{"formula": "4H-SiC", "case": "oxygen-for-carbon substitution, 4H stacking, hexagonal C position, uncharged defect, O relaxed off-centre, N_def = 1·10²⁰ cm⁻³, orientation-averaged", "xc": "HSE06 (partly with r²SCAN force constants) + T-matrix and Boltzmann transport", "remark": "the same calculation in r2SCAN missed its lab check; from a small supercell, whose images affect the defect strongly", "LTC at 300 K with the defect modelled solely by its mass difference ΔM [W/(m·K)]": 467, "LTC at 300 K with the defect modelled solely by changes in interatomic force constants [W/(m·K)]": 165}